Computed values

[r²SCAN+rVV10] LaThBeSi3 (Imm2): mean atomic volume = 20.1 Å³/atom